Simulation summary

r²SCAN+D3(BJ) run on AcZnPO [P4/nmm, no. 129], (100)-oriented surface, film 18.3 angstroms in thickness finished: calculated band-gap energy = 1.19 eV
r2SCAN run on La2Ni3P4 [P-4m2, no. 115] finished: lattice constant a = 4.031 Å, c-axis length = 9.231 Å